Simulation summary

| Formula | Space group | Case | Method | Remark | Result |
|---|---|---|---|---|---|
| Pd₂AgSe₄ | I4₁/amd | - | HSE06 hybrid DFT | - | density of states within about 0.4 eV of the Fermi level 0.411 states/eV per atom |
| La₆BiAs₃Te₂ | P1̄ | neutral tellurium on the arsenic site (TeAs) (site 2 of 2), 36 atoms per supercell | r²SCAN+SOC | - | density of states within about 0.4 eV of the Fermi level 0.402 states/eV per atom |
| Ta4CoAl | P4/mcc | neutral Ta vacancy, 24-atom cell | r2SCAN meta-GGA | - | density of states within about 0.4 eV of the Fermi level 0.805 states/eV per atom |
| La2RuNi3 | R-3m | Zr substituting for La, 1 in 8 | HSE06 hybrid DFT | - | density of states within about 0.4 eV of the Fermi level 0.528 states/eV per atom |
| BaSi₂ | C2/m | - | optB88-vdW | doubtful: the average over energy may be far from the value at the Fermi level itself, and can even change the other way | density of states within about 0.4 eV of the Fermi level 0.388 states/eV per atom |
| MgMnAu₂ | P4/mmm | vanadium-for-manganese substitution, on 1 of 8 sublattice sites | r2SCAN meta-GGA | - | density of states within about 0.4 eV of the Fermi level 0.403 states/eV per atom; spin polarisation near the Fermi level -0.69 %; net spin moment of the cell 33.87 μB; largest spin moment on one atom 4.327 μB |
| Zr₄InN₃ | P6₃/mmc | phosphorus-for-nitrogen substitution (PN) (site 2 of 2), on 1 of 18 sublattice sites | HSE06 hybrid DFT | - | density of states within about 0.4 eV of the Fermi level 0.227 states/eV per atom |
| WIrO₆ | Fm3̄m | niobium-for-tungsten substitution (NbW), on 1 of 4 sublattice sites | DFT (PBEsol) | - | density of states within about 0.4 eV of the Fermi level 0.500 states/eV per atom |
| Pt₅In₂Ga | Pbam | - | DFT (PBEsol) | - | density of states within about 0.4 eV of the Fermi level 0.320 states/eV per atom; shear modulus (Hill average) 35.17 GPa; Young's modulus (Hill average) 99.54 GPa; highest zone-centre vibration of the computed cell 212.5 cm⁻¹; energy of mixing from Pt5Ga3 and Pt5In3 in the Pbam structure -3.135 meV/atom; Poisson's ratio (Hill average) 0.415 |
| TaPd₇ | C2/m | neutral missing palladium atom (VPd) (next to 10 Pd and 2 Ta), 32 atoms per supercell | r²SCAN+SOC | - | density of states within about 0.4 eV of the Fermi level 0.532 states/eV per atom |
| ScTiNi₄Al₂ | P4/mmm | - | DFT (PBEsol) | - | density of states within about 0.4 eV of the Fermi level 0.675 states/eV per atom |
| Ni₂Cu₃AlIn₄ | Cm | - | DFT-LDA | - | density of states within about 0.4 eV of the Fermi level 0.332 states/eV per atom |
| Ga₃Al₂P₃Sb₂ | R3m | - | DFT-LDA | - | density of states within about 0.4 eV of the Fermi level 0.052 states/eV per atom |
| HfSnSe₂Te₂ | P3m1 | iodine-for-tellurium substitution (ITe) (next to 3 Sn), on 1 of 8 sublattice sites | r²SCAN+D3(BJ) | - | density of states within about 0.4 eV of the Fermi level 0.213 states/eV per atom |
| NiAg₅Cu₆Sn₄ | Pm | - | DFT-LDA | - | density of states within about 0.4 eV of the Fermi level 0.312 states/eV per atom |
| ZrTiV₂N₄ | R3̄m | phosphorus-for-nitrogen substitution (P_N) (next to 3 Ti and 3 Zr), doped with 12.5% phosphorus | OFR2 | - | density of states within about 0.4 eV of the Fermi level 0.638 states/eV per atom |